Simulation summary

At the r2SCAN level, YZr5In6 (Immm, no. 71) shows a heat of formation of -0.4 eV atom⁻¹.
According to r2SCAN, Hf2NbTe (P4/mmm, no. 123) has a heat of formation of -0.3 eV atom⁻¹.
At the r2SCAN level, Mg2Rh2Ga (P4/mbm, no. 127) shows a heat of formation of -0.6 eV atom⁻¹.
At the r2SCAN+rVV10 level, CaGaSb (Pnma, no. 62) shows a heat of formation of -0.7 eV atom⁻¹.
At the r2SCAN level, Cs2TlYF6 (Fm-3m) shows a heat of formation of -3.3 eV atom⁻¹.
According to r2SCAN, EuNiSi2 (Cmcm, no. 63) has a heat of formation of -0.7 eV atom⁻¹.
According to r2SCAN, CaBeNbN3 (P21/m, no. 11) has a heat of formation of -1.3 eV atom⁻¹.
At the r2SCAN level, SrLa2Co (P-3m1, no. 164) shows a heat of formation of 0.0 eV atom⁻¹.
At the r2SCAN level, La3CoSi3 (P-1, no. 2) shows a heat of formation of -0.7 eV atom⁻¹.
At the r2SCAN level, Sr2NiBiN (P4/mmm) shows a heat of formation of -0.7 eV atom⁻¹.
According to r2SCAN, Cr2FeB2 (Cmmm, no. 65) has a heat of formation of -0.3 eV atom⁻¹.
According to r2SCAN, Pd2Cu4Au3 (C2/m, no. 12) has a heat of formation of -0.1 eV atom⁻¹.
According to r2SCAN+rVV10, Cs2TlBr5 (Pnma, no. 62) has a heat of formation of -1.4 eV atom⁻¹.
At the r2SCAN level, Zr2PtGe (P21/m, no. 11) shows a heat of formation of -1.0 eV atom⁻¹.
According to r2SCAN+rVV10, Cs2Y6N2Te7 (C2/m, no. 12) has a heat of formation of -1.8 eV atom⁻¹.
According to r2SCAN+rVV10, Pb3O2Br2 (Pnma, no. 62) has a heat of formation of -1.3 eV atom⁻¹. In the lab, it shows a formation enthalpy of -738.06 kJ/mol.
At the r2SCAN+U+rVV10 level, CuTa2F12 (P-1) shows a heat of formation of -3.2 eV atom⁻¹.
At the r2SCAN level, CrMnGaC (P63mc, no. 186) shows a heat of formation of -0.1 eV atom⁻¹.
According to r2SCAN, HfSnSb (P4/nmm, no. 129) has a heat of formation of -0.4 eV atom⁻¹.
According to r2SCAN, Sr2Ag2Sn3 (Cmcm, no. 63) has a heat of formation of -0.5 eV atom⁻¹.
At the r2SCAN+rVV10 level, KLiPb2Br6 (R3, no. 146) shows a heat of formation of -1.3 eV atom⁻¹.
At the r2SCAN level, TiCu5In2 (P4/mmm, no. 123) shows a heat of formation of 0.0 eV atom⁻¹.
At the r2SCAN level, Mg3Pd3Ga8 (Immm) shows a heat of formation of -0.3 eV atom⁻¹.
At the r2SCAN+rVV10 level, NH4SbO2 (P21/c, no. 14) shows a heat of formation of -0.8 eV atom⁻¹.
According to r2SCAN+rVV10, C11H11CuNO7 (P-1) has a heat of formation of -0.5 eV atom⁻¹.
According to r2SCAN, CaIr2Al10 (Cmcm, no. 63) has a heat of formation of -0.6 eV atom⁻¹.
According to r2SCAN, Sc4RuCu2 (R-3m) has a heat of formation of -0.3 eV atom⁻¹.
According to r2SCAN+rVV10, C11H12O5 (P-1, no. 2) has a heat of formation of -0.4 eV atom⁻¹.
According to r2SCAN+rVV10, RbLiInI3 (P21/m, no. 11) has a heat of formation of -1.2 eV atom⁻¹.
At the r2SCAN+U level, CeMn(AsO4)2 (I-4m2) shows a heat of formation of -2.2 eV atom⁻¹.
According to r2SCAN+rVV10, Sr3Bi2 (R-3c) has a heat of formation of -1.0 eV atom⁻¹.
According to r2SCAN, La4MgNi2 (Cc) has a heat of formation of -0.1 eV atom⁻¹.